{"compound": "RbKLuYO4", "space_group": "Pmma, no. 51", "method": "HSE06", "computed energy band gap [eV]": 5.3}
{"compound": "Rb2CuMnCl6", "space_group": "C2", "method": "r2SCAN+U+rVV10", "ΔHf [eV/atom]": -1.7}